{"formula": "ScGe2", "sg": "Cmcm, No. 63", "case": "(001) plane strained biaxially by +2%", "xc": "HSE12s", "volume per atom [Å3/atom]": 19}